Relaxed structures from a DFT study of these cases:
- F on N's site with added H near the interface of Al2O3 on GaN(0001)
- F on N's site near the interface of Al2O3 on GaN(0001)

They can include metastable forms and reference structures, such as a clean host or a free molecule. Learned potentials proposed many of the starting structures, and made any amorphous part.

A periodic cell (Al52FGa75H5N74O79, charge +1), relaxed in r2SCAN:
286
Lattice="11.4785 0 0 -0.4415 11.47 0 -0.3313 -0.3754 23.6772" pbc="T T T"
N 7.864 5.504 0.035
N 0.8 10.098 0.031
N 8.747 2.461 0.104
N 2.537 4.008 0.08
N 10.96 4.794 0.118
N 6.551 0.177 0.234
N 0.341 1.689 0.168
N 4.76 6.272 0.15
N 1.693 7.07 0.246
N 6.968 8.561 0.151
N 3.916 9.373 0.184
N 10.048 7.842 0.285
N 9.161 10.895 0.288
Ga 5.172 1.486 0.667
Ga 2.165 2.183 0.671
Ga 10.484 3.01 0.746
Ga 7.368 3.743 0.669
Ga 4.337 4.476 0.724
Ga 2.554 10.629 0.74
Ga 1.232 5.25 0.786
Ga 9.579 6.015 0.787
Ga 6.561 6.757 0.768
Ga 3.498 7.58 0.799
Ga 0.345 8.369 0.814
Ga 5.677 9.835 0.829
Ga 10.973 11.344 0.793
Ga 8.309 0.74 0.853
Ga 8.688 9.091 0.884
N 2.128 2.175 2.636
N 5.204 1.446 2.663
N 10.521 2.972 2.701
N 7.422 3.735 2.673
N 4.354 4.496 2.68
N 1.25 5.266 2.743
N 9.618 6.029 2.738
N 6.54 6.795 2.732
N 3.463 7.57 2.736
N 0.359 8.349 2.748
N 2.558 10.618 2.709
N 10.967 11.385 2.738
N 8.303 0.702 2.783
N 8.732 9.1 2.808
N 5.66 9.863 2.769
Ga 3.455 0.929 3.334
Ga 5.671 3.216 3.325
Ga 2.606 3.94 3.258
Ga 10.932 4.751 3.332
Ga 1.694 7.085 3.333
Ga 6.526 0.19 3.371
Ga 0.371 1.706 3.35
Ga 8.752 2.492 3.37
Ga 7.851 5.51 3.355
Ga 4.774 6.277 3.354
Ga 10.069 7.814 3.379
Ga 6.968 8.575 3.405
Ga 3.885 9.356 3.378
Ga 0.809 10.124 3.397
Ga 9.195 10.892 3.395
N 2.621 3.922 5.197
N 6.545 0.183 5.33
N 3.457 0.922 5.305
N 0.374 1.712 5.319
N 8.789 2.487 5.332
N 5.685 3.218 5.294
N 10.958 4.764 5.307
N 7.868 5.531 5.309
N 4.759 6.286 5.319
N 1.675 7.069 5.288
N 10.074 7.821 5.329
N 3.877 9.339 5.34
N 0.801 10.113 5.345
N 9.208 10.892 5.346
N 6.976 8.592 5.35
Ga 1.293 5.235 5.592
Ga 5.215 1.447 5.948
Ga 2.14 2.192 5.948
Ga 7.448 3.75 5.942
Ga 4.35 4.485 5.912
Ga -0.066 -0.068 5.989
Ga 8.322 0.699 5.957
Ga 10.553 2.995 6.006
Ga 9.63 6.045 5.97
Ga 6.536 6.8 5.95
Ga 3.423 7.551 5.985
Ga 0.349 8.328 5.981
Ga 8.756 9.103 5.967
Ga 5.644 9.868 5.963
Ga 2.562 10.62 5.976
F 1.913 5.077 7.4
N 8.335 0.714 7.915
N 5.211 1.452 7.922
N 2.146 2.175 7.936
N 7.482 3.763 7.894
N 4.421 4.478 7.876
N 9.58 6.073 7.91
N 6.515 6.833 7.898
N 3.331 7.524 7.945
N 0.323 8.358 7.93
N 8.755 9.126 7.92
N 5.618 9.883 7.919
N 2.545 10.623 7.937
N -0.053 -0.046 7.95
N 10.607 3.078 7.97
Ga 6.559 0.2 8.528
Ga 8.822 2.51 8.532
Ga 5.741 3.229 8.493
Ga 7.847 5.568 8.543
Ga 4.746 6.305 8.496
Ga 6.977 8.63 8.511
Ga 3.841 9.322 8.548
Ga 3.471 0.897 8.58
Ga 0.363 1.724 8.634
Ga 2.788 3.825 8.604
Ga 10.05 7.824 8.581
Ga 0.789 10.102 8.61
Ga 9.22 10.902 8.558
Ga 11.01 4.966 8.679
Ga 1.494 6.98 8.666
N 5.721 3.336 10.422
N 4.783 6.328 10.426
N 6.991 8.694 10.446
N 6.584 0.233 10.491
N 8.749 2.475 10.475
N 2.616 3.983 10.519
N 7.838 5.615 10.513
N 10.067 7.776 10.545
N 3.86 9.391 10.496
N 9.262 10.88 10.509
N 3.205 0.874 10.56
N 0.312 1.663 10.641
N 0.772 10.006 10.579
N 10.827 4.768 10.673
N 1.704 7.071 10.659
Ga 7.495 3.838 11.048
Ga 1.2 5.248 10.998
Ga 4.404 4.575 11.103
Ga 6.509 6.908 11.071
Ga 3.495 7.595 11.109
Ga 8.777 9.12 11.097
Ga 5.637 9.927 11.075
Ga 8.408 0.662 11.161
H 3.951 1.067 11.219
Ga 10.46 2.961 11.179
Ga 5.771 1.692 11.315
Ga 2.029 2.264 11.259
Ga 9.539 6.07 11.325
Ga 0.314 8.247 11.293
Ga 2.479 10.515 11.25
Ga -0.495 11.283 11.31
H 8.339 0.634 12.696
O 7.306 3.341 12.845
O 1.127 5.034 12.848
O 6.588 7.412 12.837
O 4.899 1.918 12.866
O 4.756 4.779 12.948
O 3.898 7.533 12.906
O 9.072 8.986 12.929
O 5.355 10.016 12.888
O 1.825 2.477 13.101
O 10.375 2.992 13.116
O -0.242 10.728 13.103
O 2.561 10.853 13.109
O 9.001 6.148 13.163
O 0.203 7.871 13.198
Al 8.14 7.7 13.682
Al 5.569 3.321 13.783
Al 0.461 3.638 13.818
Al 5.313 8.389 13.825
Al 8.706 2.907 13.906
Al 4.017 6.097 13.932
Al 0.838 6.39 13.942
Al 4.173 10.875 13.945
Al 10.562 9.218 14.095
Al 1.116 11.173 14.332
Al 2.731 2.433 14.648
O 8.614 1.328 14.746
O -0.308 5.245 14.817
O 2.423 6.213 14.774
Al 9.32 5.754 14.939
O 6.961 8.632 14.869
O 5.482 0.507 15.005
O 4.094 3.552 15.009
O 4.259 9.422 14.985
O 5.088 6.861 15.071
O 9.635 7.644 15.116
O 0.38 0.82 15.178
O 6.643 2.995 15.219
O 8.962 4.026 15.195
O 0.7 9.661 15.249
O 9.425 10.258 15.228
O 2.982 0.768 15.254
Al 10.11 0.515 15.372
O 1.28 3.197 15.416
Al 6.991 1.175 15.598
O 7.518 5.949 15.672
Al 7.949 9.651 15.967
Al 6.497 7.327 16.148
Al 7.451 4.232 16.308
Al 4.463 0.852 16.515
Al 2.405 6.499 16.527
Al -0.172 5.043 16.628
O 7.218 11.104 16.56
Al 0.56 1.969 16.673
Al 4.336 3.965 16.744
Al 4.057 9.161 16.676
O 2.563 8.229 16.848
O 10.273 1.43 16.858
O 0.737 6.464 16.917
Al 0.97 9.142 16.906
O 9.724 5.83 16.959
Al 9.618 7.617 17.038
O 7.962 8.278 17.099
O 6.119 1.455 17.206
O 3.78 2.378 17.296
O 5.912 4.526 17.376
O 3.229 5.222 17.417
O 5.315 8.059 17.358
O 10.766 8.912 17.445
O -0.079 3.542 17.534
O 3.958 10.762 17.459
O 8.485 3.831 17.785
Al 7.122 0.388 18.087
O 1.465 1.394 18.124
Al 9.541 2.473 18.05
O 1.552 9.876 18.487
Al 9.055 5.371 18.705
O 8.466 1.203 18.776
Al 3.306 2.34 19.001
O 9.694 7.228 19.003
Al 5.065 7.686 19.077
Al 10.258 9.312 19.13
Al 1.514 -0.007 19.221
Al 5.889 4.65 19.211
O 2.12 3.686 19.345
O 8.665 10.132 19.344
O 5.888 10.805 19.251
O -0.645 11.024 19.327
Al 0.294 3.467 19.404
Al 2.917 5.329 19.379
O 4.64 6.019 19.431
O 3.737 8.821 19.42
Al 4.075 10.662 19.362
O 10.542 2.198 19.526
O 10.696 4.965 19.47
O 1.671 6.653 19.461
O 3.382 0.617 19.598
Al 9.841 0.502 19.683
O 4.807 3.279 19.671
O 7.53 5.225 19.708
Al 1.936 8.456 19.655
Al -0.196 6.673 19.818
O 6.497 8.105 19.938
Al 7.099 9.703 19.868
O 0.11 8.51 20.081
O 1.575 -0.266 21.143
O 6.733 2.087 21.332
O 0.534 3.624 21.318
O 3.038 5.142 21.301
O 3.974 10.631 21.317
O 9.314 0.63 21.417
O 3.401 2.295 21.543
O 5.805 4.775 21.523
O 2.037 8.662 21.474
Al 5.245 2.942 21.557
O 8.959 3.865 21.581
Al 7.602 5.14 21.649
O 10.788 6.331 21.562
O 7.234 9.769 21.638
Al 3.165 0.464 21.674
O 8.02 6.929 21.726
O 4.829 7.653 21.736
O 10.02 9.273 21.734
Al 0.472 9.603 21.763
Al 8.346 2.137 21.891
Al 2.233 3.65 21.868
Al 10.605 4.53 21.909
Al 6.631 8.078 21.888
Al 4.479 5.905 21.965
Al 3.665 9.014 22.007
Al 9.627 7.536 22.137
Al 8.758 10.484 22.148
H -0.019 1.284 22.824
H 6.259 -0.231 22.89
H 1.358 6.72 22.903
N 3.107 0.51 23.642
N 5.275 2.864 23.638

A periodic cell (Al52FGa75H5N74O79, charge +1), relaxed in r2SCAN:
286
Lattice="11.4785 0 0 -0.4415 11.47 0 -0.3313 -0.3754 23.6772" pbc="T T T"
N 7.845 5.501 0.028
N 0.79 10.106 0.027
N 0.318 1.683 0.141
N 8.73 2.456 0.091
N 2.521 4.012 0.108
N 10.919 4.794 0.07
N 4.756 6.28 0.125
N 6.539 0.174 0.23
N 1.683 7.099 0.21
N 6.96 8.561 0.15
N 3.91 9.373 0.176
N 10.035 7.845 0.278
N 9.149 10.894 0.283
Ga 2.142 2.144 0.611
Ga 5.162 1.481 0.662
Ga 10.465 3.009 0.72
Ga 7.363 3.739 0.661
Ga 4.368 4.487 0.669
Ga 1.169 5.3 0.683
Ga 2.545 10.619 0.733
Ga 8.297 0.737 0.848
Ga 9.554 6.02 0.766
Ga 6.553 6.761 0.761
Ga 3.495 7.582 0.78
Ga 0.325 8.384 0.804
Ga 5.669 9.833 0.824
Ga 10.956 11.341 0.79
Ga 8.677 9.092 0.881
N 2.102 2.175 2.609
N 5.185 1.443 2.66
N 10.502 2.963 2.68
N 7.403 3.731 2.669
N 4.337 4.501 2.658
N 1.18 5.315 2.681
N 9.59 6.032 2.72
N 6.521 6.789 2.727
N 3.452 7.566 2.719
N 0.338 8.357 2.738
N 2.54 10.617 2.704
N 10.953 11.388 2.737
N 8.287 0.697 2.778
Ga 2.523 4.01 2.82
N 8.719 9.097 2.805
N 5.648 9.858 2.764
Ga 3.441 0.919 3.331
Ga 5.66 3.206 3.323
Ga 10.875 4.742 3.309
Ga 1.681 7.117 3.316
Ga 6.513 0.182 3.375
Ga 0.345 1.704 3.359
Ga 8.733 2.482 3.373
Ga 7.83 5.505 3.358
Ga 4.761 6.282 3.36
Ga 10.051 7.81 3.381
Ga 6.955 8.571 3.407
Ga 3.876 9.355 3.375
Ga 0.79 10.126 3.402
Ga 9.177 10.887 3.4
H 3.137 3.337 4.51
N 6.529 0.169 5.324
N 3.437 0.908 5.299
N 0.36 1.69 5.324
N 8.779 2.47 5.332
N 5.676 3.208 5.289
N 2.694 3.829 5.281
N 10.955 4.731 5.27
N 7.865 5.512 5.31
N 4.761 6.275 5.317
N 1.679 7.033 5.264
N 10.068 7.8 5.328
N 6.97 8.58 5.347
N 3.867 9.318 5.33
N 0.787 10.089 5.345
N 9.19 10.877 5.346
Ga 1.289 5.2 5.497
Ga 8.302 0.682 5.978
Ga 5.204 1.429 5.963
Ga 10.538 2.975 6.023
Ga 7.445 3.73 5.96
Ga 4.425 4.503 5.992
Ga 9.628 6.026 5.979
Ga 6.544 6.794 5.966
Ga 3.419 7.535 5.992
Ga 0.342 8.301 5.997
Ga 8.747 9.088 5.981
Ga 5.634 9.854 5.974
Ga 2.553 10.592 5.982
Ga 10.947 11.37 6.008
Ga 2.096 2.087 6.051
F 1.759 4.861 7.286
N 8.309 0.696 7.926
N 5.188 1.436 7.906
N 7.451 3.738 7.906
N 4.393 4.478 7.909
N 9.574 6.049 7.916
N 6.511 6.812 7.904
N 3.314 7.493 7.935
N 0.314 8.339 7.938
N 8.743 9.11 7.926
N 5.603 9.861 7.916
N 2.532 10.597 7.927
N -0.075 -0.067 7.959
N 2.126 2.137 7.977
N 10.592 3.06 7.979
Ga 5.711 3.198 8.541
Ga 4.738 6.304 8.526
Ga 6.965 8.614 8.529
Ga 6.526 0.186 8.568
Ga 3.459 0.862 8.622
Ga 8.798 2.488 8.562
Ga 2.754 3.813 8.618
Ga 7.834 5.535 8.576
Ga 10.038 7.81 8.598
Ga 3.825 9.299 8.559
Ga 0.78 10.088 8.629
Ga 9.194 10.891 8.593
Ga 0.342 1.696 8.673
Ga 11.001 4.943 8.693
Ga 1.478 6.946 8.683
N 4.768 6.328 10.438
N 6.488 0.246 10.511
N 8.743 2.452 10.495
N 5.64 3.25 10.456
N 2.6 3.977 10.519
N 7.8 5.542 10.536
N 6.982 8.669 10.457
N 3.848 9.371 10.493
N 9.214 10.892 10.536
N 3.406 0.919 10.565
N 10.057 7.763 10.556
N 0.792 10.03 10.591
N 0.342 1.646 10.656
N 10.828 4.75 10.673
N 1.69 7.061 10.671
Ga 1.198 5.232 11.017
Ga 7.405 3.726 11.076
Ga 4.394 4.566 11.101
Ga 6.502 6.877 11.091
Ga 3.477 7.594 11.131
Ga 8.764 9.118 11.11
Ga 5.625 9.921 11.073
Ga 8.278 0.671 11.191
Ga 5.156 1.516 11.197
Ga 2.121 2.199 11.241
Ga 10.464 2.933 11.19
Ga 2.532 10.602 11.23
Ga 9.511 6.036 11.322
Ga 0.318 8.258 11.302
Ga -0.518 11.277 11.318
H 8.305 0.617 12.724
O 7.325 3.376 12.897
O 4.784 4.791 12.932
O 1.142 5.02 12.862
O 6.577 7.404 12.85
O 3.886 7.513 12.924
O 9.067 8.978 12.94
O 5.329 10.002 12.888
O 4.792 1.951 12.961
O 1.837 2.45 13.07
O 10.399 2.984 13.126
O -0.253 10.717 13.111
O 2.553 10.842 13.108
O 9.002 6.147 13.166
O 0.201 7.862 13.203
Al 8.13 7.693 13.686
Al 5.609 3.321 13.761
Al 0.51 3.597 13.809
Al 5.291 8.388 13.827
Al 8.73 2.908 13.915
Al 4.026 6.067 13.946
Al 0.845 6.382 13.943
Al 4.165 10.897 13.951
Al 10.563 9.21 14.095
Al 1.129 11.155 14.32
Al 2.842 2.417 14.553
O 8.646 1.336 14.773
O -0.297 5.248 14.831
O 2.424 6.21 14.787
Al 9.329 5.748 14.931
O 6.959 8.63 14.878
O 5.529 0.477 15.021
O 4.112 3.626 15.002
O 4.245 9.426 14.988
O 5.082 6.857 15.089
O 9.637 7.635 15.127
O 0.414 0.799 15.19
O 3.037 0.758 15.235
O 6.644 2.988 15.246
O 8.975 4.026 15.211
O 0.711 9.646 15.249
O 9.438 10.253 15.241
Al 10.14 0.51 15.383
O 1.353 3.164 15.385
Al 7.016 1.18 15.605
O 7.528 5.95 15.683
Al 7.954 9.65 15.966
Al 6.497 7.325 16.149
Al 7.457 4.23 16.309
Al 4.494 0.848 16.504
Al 2.413 6.5 16.531
Al 0.616 1.984 16.646
Al -0.164 5.063 16.629
O 7.244 11.104 16.576
Al 4.343 3.979 16.732
Al 4.062 9.164 16.675
O 10.323 1.443 16.862
O 0.745 6.48 16.939
O 2.576 8.225 16.871
Al 0.976 9.124 16.902
O 9.732 5.83 16.986
Al 9.615 7.616 17.032
O 7.966 8.284 17.11
O 6.133 1.451 17.22
O 3.802 2.382 17.27
O 5.914 4.539 17.384
O 3.233 5.228 17.439
O 5.319 8.062 17.368
O 10.771 8.902 17.448
O -0.032 3.564 17.531
O 3.967 10.763 17.469
O 8.493 3.827 17.795
Al 9.552 2.468 18.04
Al 7.134 0.383 18.091
O 1.511 1.421 18.14
O 1.556 9.877 18.486
Al 9.051 5.368 18.709
O 8.482 1.201 18.774
Al 3.265 2.324 18.945
O 9.696 7.225 19.024
Al 5.066 7.687 19.079
Al 10.265 9.314 19.122
Al 1.522 -0.008 19.217
Al 5.88 4.643 19.205
O 5.9 10.801 19.257
O -0.636 11.031 19.309
Al 0.303 3.463 19.392
O 2.12 3.687 19.362
Al 2.914 5.328 19.375
O 3.741 8.823 19.44
O 8.678 10.132 19.364
Al 4.087 10.665 19.358
O 10.555 2.198 19.519
O 10.682 4.948 19.521
O 4.636 6.023 19.465
O 1.667 6.653 19.476
O 3.391 0.62 19.613
Al 9.852 0.504 19.68
O 4.783 3.277 19.665
O 7.519 5.227 19.708
Al 1.939 8.459 19.652
Al -0.196 6.679 19.822
O 6.501 8.098 19.941
Al 7.107 9.693 19.862
O 0.112 8.52 20.085
O 1.573 -0.264 21.14
O 6.711 2.059 21.322
O 0.531 3.607 21.328
O 3.024 5.143 21.313
O 3.983 10.636 21.322
O 9.318 0.634 21.415
Al 5.23 2.93 21.523
O 5.797 4.759 21.521
O 2.035 8.666 21.476
O 3.397 2.295 21.575
O 8.929 3.853 21.563
Al 7.587 5.137 21.636
O 10.791 6.342 21.567
O 7.232 9.767 21.637
Al 3.169 0.463 21.652
O 8.014 6.924 21.729
O 4.83 7.66 21.738
O 10.019 9.276 21.739
Al 10.58 4.529 21.836
Al 0.468 9.605 21.753
Al 8.326 2.127 21.874
Al 2.228 3.647 21.859
Al 4.479 5.91 21.928
Al 6.629 8.079 21.884
Al 3.666 9.019 21.995
Al 9.621 7.54 22.127
Al 8.754 10.485 22.139
H -0.06 1.267 22.798
H 6.246 -0.232 22.886
H 1.355 6.785 22.868
N 3.103 0.497 23.632
N 5.276 2.852 23.63

A periodic cell (Al52FGa75H5N74O79, charge +1), relaxed in r2SCAN:
286
Lattice="11.4785 0 0 -0.4415 11.47 0 -0.3313 -0.3754 23.6772" pbc="T T T"
N 7.855 5.496 0.033
N 0.79 10.091 0.029
N 8.736 2.455 0.102
N 2.524 4.003 0.073
N 10.945 4.787 0.115
N 4.75 6.266 0.149
N 6.96 8.554 0.149
N 6.541 0.169 0.228
N 0.327 1.684 0.166
N 1.678 7.065 0.239
N 3.906 9.366 0.177
N 10.036 7.835 0.284
N 9.151 10.89 0.282
Ga 5.16 1.478 0.654
Ga 2.152 2.178 0.657
Ga 10.471 3.005 0.746
Ga 7.356 3.736 0.661
Ga 4.323 4.468 0.715
Ga 2.543 10.621 0.729
Ga 8.298 0.733 0.845
Ga 1.217 5.245 0.774
Ga 9.566 6.008 0.786
Ga 6.553 6.75 0.759
Ga 3.482 7.575 0.786
Ga 0.332 8.363 0.811
Ga 5.666 9.826 0.819
Ga 10.962 11.338 0.787
Ga 8.678 9.086 0.879
N 2.107 2.168 2.627
N 5.187 1.433 2.653
N 10.502 2.967 2.705
N 7.406 3.726 2.671
N 4.33 4.489 2.681
N 1.225 5.262 2.734
N 9.599 6.02 2.743
N 6.528 6.787 2.726
N 3.437 7.566 2.727
N 0.339 8.339 2.748
N 2.536 10.61 2.7
N 10.948 11.377 2.734
N 8.287 0.694 2.778
N 8.716 9.094 2.805
N 5.644 9.852 2.761
Ga 2.569 3.937 3.237
Ga 3.434 0.921 3.316
Ga 0.351 1.696 3.344
Ga 5.654 3.202 3.301
Ga 10.915 4.746 3.338
Ga 4.757 6.282 3.327
Ga 1.671 7.073 3.332
Ga 6.511 0.178 3.36
Ga 8.733 2.482 3.369
Ga 7.831 5.498 3.356
Ga 10.048 7.806 3.381
Ga 6.952 8.568 3.398
Ga 3.866 9.352 3.364
Ga 0.787 10.116 3.39
Ga 9.176 10.885 3.393
N 2.571 3.918 5.184
N 6.524 0.169 5.318
N 3.432 0.914 5.287
N 0.349 1.702 5.314
N 8.76 2.474 5.337
N 5.654 3.207 5.279
N 10.934 4.757 5.324
N 7.836 5.511 5.317
N 4.735 6.296 5.294
N 1.645 7.057 5.295
N 10.044 7.808 5.332
N 6.956 8.581 5.345
N 3.853 9.337 5.324
N 0.771 10.104 5.338
N 9.182 10.884 5.345
Ga 1.261 5.233 5.637
Ga 4.305 4.489 5.79
Ga 5.19 1.428 5.924
Ga 2.116 2.177 5.929
Ga 7.416 3.727 5.941
Ga 6.513 6.795 5.945
Ga 11.386 -0.078 5.991
Ga 8.293 0.683 5.966
Ga 10.527 2.98 6.006
Ga 9.595 6.036 5.983
Ga 3.394 7.558 5.967
Ga 0.316 8.324 5.984
Ga 8.732 9.098 5.971
Ga 5.62 9.856 5.954
Ga 2.533 10.612 5.962
F 2.06 5.077 7.431
H 5.496 4.607 7.744
N 4.472 4.548 7.793
N 8.295 0.7 7.924
N 5.173 1.375 7.886
N 2.149 2.182 7.909
N 7.414 3.728 7.914
N 9.526 6.058 7.923
N 6.482 6.813 7.901
N 3.275 7.555 7.923
N 0.278 8.358 7.93
N 8.727 9.125 7.923
N 5.59 9.846 7.906
N 2.504 10.611 7.914
N -0.08 -0.045 7.95
N 10.582 3.065 7.967
Ga 4.691 6.438 8.531
Ga 6.96 8.616 8.522
Ga 6.532 0.133 8.562
Ga 3.424 0.862 8.595
Ga 0.354 1.721 8.637
Ga 8.814 2.485 8.555
Ga 5.813 2.967 8.637
Ga 2.818 3.789 8.614
Ga 7.811 5.542 8.591
Ga 10.01 7.816 8.592
Ga 3.802 9.337 8.551
Ga 0.757 10.099 8.618
Ga 9.193 10.902 8.585
Ga 10.987 4.962 8.661
Ga 1.445 6.978 8.653
N 4.754 6.34 10.429
N 6.476 0.249 10.508
N 3.395 0.925 10.544
N 8.737 2.457 10.489
N 5.633 3.236 10.482
N 2.622 3.992 10.489
N 7.782 5.545 10.545
N 10.041 7.767 10.549
N 6.97 8.677 10.452
N 3.835 9.379 10.487
N 9.207 10.9 10.531
N 0.343 1.657 10.628
N 1.675 7.057 10.634
N 0.779 10.03 10.58
N 10.818 4.756 10.654
Ga 1.185 5.233 10.999
Ga 7.414 3.732 11.094
Ga 4.396 4.581 11.103
Ga 6.492 6.89 11.095
Ga 3.454 7.607 11.129
Ga 8.754 9.125 11.109
Ga 5.611 9.923 11.082
Ga 8.271 0.674 11.189
Ga 5.134 1.491 11.226
Ga 2.115 2.204 11.22
Ga 10.465 2.939 11.178
Ga 2.515 10.603 11.221
Ga 9.507 6.042 11.322
Ga 0.303 8.257 11.289
Ga -0.524 11.283 11.31
H 8.285 0.619 12.721
O 1.149 5.019 12.841
O 6.566 7.415 12.848
O 7.32 3.361 12.899
O 4.795 4.795 12.923
O 3.879 7.517 12.914
O 9.058 8.975 12.935
O 5.304 10.02 12.891
O 4.76 1.958 12.976
O 1.847 2.455 13.04
O 10.405 2.983 13.114
O -0.262 10.711 13.1
O 2.538 10.836 13.09
O 8.996 6.145 13.161
O 0.2 7.85 13.182
Al 8.123 7.692 13.689
Al 5.61 3.319 13.775
Al 0.522 3.595 13.804
Al 5.281 8.407 13.832
Al 8.737 2.903 13.915
Al 4.031 6.074 13.94
Al 0.849 6.376 13.936
Al 4.134 10.919 13.973
Al 10.555 9.199 14.095
Al 1.121 11.133 14.311
Al 2.87 2.396 14.516
O 8.658 1.331 14.764
O -0.284 5.235 14.822
O 2.43 6.203 14.772
Al 9.333 5.75 14.932
O 6.953 8.64 14.873
O 5.55 0.48 15.02
O 4.126 3.622 14.995
O 4.234 9.437 14.991
O 5.08 6.87 15.08
O 9.636 7.639 15.114
O 3.075 0.729 15.198
O 0.429 0.783 15.189
O 6.655 2.983 15.245
O 8.975 4.03 15.199
O 0.704 9.62 15.234
O 9.438 10.254 15.233
Al 10.153 0.508 15.382
O 1.384 3.138 15.355
Al 7.034 1.178 15.611
O 7.522 5.954 15.667
Al 7.956 9.653 15.963
Al 6.497 7.33 16.147
Al 7.458 4.234 16.304
Al 4.514 0.848 16.511
Al 2.42 6.505 16.518
Al 0.635 1.99 16.64
Al -0.156 5.085 16.633
O 7.257 11.108 16.58
Al 4.339 3.976 16.731
Al 4.066 9.17 16.682
O 10.333 1.465 16.844
O 0.737 6.53 16.889
O 2.588 8.225 16.859
Al 0.969 9.092 16.893
O 9.729 5.836 16.96
Al 9.613 7.621 17.036
O 7.962 8.281 17.099
O 6.148 1.454 17.223
O 3.808 2.375 17.267
O 5.915 4.537 17.374
O 3.219 5.221 17.421
O 5.324 8.066 17.364
O 10.758 8.915 17.441
O 0.013 3.577 17.506
O 3.979 10.767 17.473
O 8.502 3.831 17.781
Al 9.552 2.467 18.034
Al 7.143 0.381 18.099
O 1.52 1.406 18.122
O 1.551 9.861 18.473
Al 9.056 5.37 18.702
O 8.493 1.201 18.771
Al 3.28 2.32 18.954
O 9.691 7.226 19.007
Al 5.067 7.684 19.076
Al 10.268 9.321 19.12
Al 1.531 -0.016 19.206
Al 5.884 4.642 19.203
O 5.905 10.802 19.264
O -0.631 11.035 19.306
Al 0.308 3.481 19.384
O 2.131 3.683 19.358
Al 2.92 5.327 19.375
O 4.64 6.018 19.433
O 3.743 8.822 19.433
O 8.68 10.134 19.362
Al 4.093 10.663 19.369
O 10.566 2.208 19.501
O 10.7 4.966 19.457
O 1.666 6.65 19.455
O 3.392 0.611 19.605
Al 1.938 8.454 19.648
Al 9.863 0.513 19.684
O 4.796 3.272 19.661
O 7.527 5.216 19.705
Al -0.2 6.675 19.818
O 6.5 8.097 19.94
Al 7.112 9.691 19.867
O 0.108 8.512 20.08
O 1.577 -0.277 21.135
O 6.726 2.079 21.33
O 0.529 3.626 21.312
O 3.033 5.144 21.302
O 3.981 10.629 21.325
O 9.325 0.636 21.416
Al 5.233 2.934 21.535
O 5.8 4.766 21.522
O 2.035 8.653 21.47
O 3.402 2.29 21.556
O 8.953 3.858 21.576
Al 7.596 5.132 21.64
O 10.781 6.325 21.56
O 7.236 9.762 21.639
Al 3.164 0.461 21.664
O 8.015 6.92 21.727
O 4.828 7.647 21.738
O 10.02 9.268 21.739
Al 0.471 9.596 21.757
Al 8.339 2.133 21.887
Al 2.23 3.646 21.853
Al 10.599 4.523 21.903
Al 6.629 8.072 21.885
Al 4.476 5.9 21.96
Al 3.663 9.008 21.998
Al 9.621 7.531 22.134
Al 8.759 10.482 22.139
H -0.041 1.28 22.822
H 6.25 -0.24 22.884
H 1.34 6.716 22.895
N 3.095 0.503 23.638
N 5.266 2.858 23.639
